Calculated properties

formula, space group, measured, functional, theoretical VBM–CBM gap [eV]
BiMnRhSe4 (bismuth manganese rhodium selenide), #62, -, r2SCAN+rVV10, 0.74
ReSi18(NH)9(NH2)N20, #1, -, GW (G₀W₀@r2SCAN), 3.54
Ca5Bi6NiO12Cl6, #38, -, DFT-HSE06, 3.75
Nb7Ge (niobium germanide), #123, -, DFT-r2SCAN, 0.00
CaSeO4, Cmcm, -, DFT-HSE06, 5.91
Sr3YTiO6, R-3c, -, r2SCANh, 1.79
potassium yttrium diphosphate, #14, -, DFT-HSE06, 6.99
NbMoMn3P5 (niobium molybdenum manganese phosphide), #11, -, r2SCAN+rVV10, 0.00
Ni2NbO5 (nickel niobium oxide), #2, -, DFT-HSE06, 2.30
MoB2O6, #1, -, DFT-HSE06, 4.26
TeSe2, #5, -, DFT-HSE06, 1.17
LaCu3O6, P21/c, -, DFT-r2SCAN, 0.87
Li3CaTeI3, Pm, -, DFT-HSE06, 4.26
CuZnO2 (copper zinc oxide), #58, -, r2SCAN+U, 1.36
Hf2TeO6, #14, -, r2SCAN+rVV10, 2.77
beryllium silicon nitride, #26, -, DFT-r2SCAN, 5.69
PtSnSe3 (platinum tin selenide), #62, -, DFT-HSE06, 0.00
Ca4Y4Mn2Fe3Zr3O24, #9, -, DFT-HSE06, 2.40
InOF, Pmmn, -, DFT-HSE06, 3.13
BiSc2O5 (bismuth scandium oxide), #1, -, r2SCAN+rVV10, 1.92
Ga4Si (gallium silicide), #88, -, DFT-r2SCAN, 0.00
Sc3Sn4B (scandium tin boride), #1, -, DFT-r2SCAN, 0.00
AgInS2, P21/m, "AgInS2 (phase not stated): band gap 1.9 eV (300 K, thermal gap)", DFT-r2SCAN, 1.47
La2FeRhTe6 (lanthanum iron rhodium telluride), #12, -, r2SCAN+rVV10, 0.00